With r2SCAN+rVV10, we obtain for the reaction Ti-O + HF → Ti-F + H-O of one molecule with one Ti-O bond in TiO2 in non-crystalline form (single representative site, initially r(Ti–O) = 1.95 Å, 6 O on the attacked Ti, 3 Ti on the leaving O, angles to the bond 107°/135°, final state (FS)) (remark: a learned potential made the glass; other bonds change too; the molecule splits at another bond first; the attacked bond doesn't fully break) a Ti···O separation of the attacked centre and the leaving atom of 2.14 Å, a Ti–F distance (attacked atom to the molecule's F) of 2.01 Å, a d(F_molecule–H_transferred) of 1.81 Å and a d(O_leaving–H_transferred) of 0.99 Å.